C₁₉H₁₂F₅NO₂S (P1̄, #2) by r2SCAN+rVV10 -> EFG Vzz (N) -9.82 ×10²¹ V/m², EFG asymmetry (N) 0.35, magnitude of the N quadrupole coupling constant 4.85 MHz, highest pure quadrupole resonance frequency of nitrogen 4.06 MHz, EFG Vzz (S) 5.12 ×10²¹ V/m², EFG asymmetry (S) 0.25